DFT results

Y3BiO3 in C2/m by DFT-r2SCAN => nearest-neighbour Y–O distance 2.20 Å, nearest-neighbour Y–Bi distance 3.22 Å
Mn2Cu3Ge in P63/mmc by DFT-r2SCAN => mean net atomic charge of Mn from Bader analysis 0.71 e, mean net atomic charge of Cu from Bader analysis -0.32 e, mean net atomic charge of Ge from Bader analysis -0.47 e
LaNiAs in P-6m2 by DFT-r2SCAN => L* 72, CIELAB a* 1, colour coordinate b* 5, metric chroma C*ab 5
Y2CuO4 in I4/mmm by DFT-r2SCAN => C11 314 GPa, C12 181 GPa, C13 56.7 GPa, C33 268 GPa, C44 31.4 GPa, C66 156 GPa